[AM05] orthorhombic ordered CaS0.25Se0.75 (Cmmm, No. 65), -2.4% (001) biaxial strain: theoretical band gap = 1.9 eV
[HSEsol] tetragonal Ca2LiNSe (P4/mmm, No. 123), lattice parameters set to LiCa2NTe values: theoretical band gap = 1.8 eV
[HSE12s] trigonal Si5C (P3m1, No. 156): theoretical band gap = 0.0 eV
[HSE06] trigonal AuAgTe2 (P3m1, No. 156): theoretical band gap = 0.0 eV